DFT results

Crystal & Functional & Remark & Segregation energy referenced to the identical defect in bulk CuAl$_{2}$ (negative values favor segregation) [eV] \\
\hline
diffusion of the Cu self-interstitial along the Σ5 (310)[001] symmetric tilt grain boundary in θ-CuAl2 & RPBE & not checked against measurements & -0.91 \\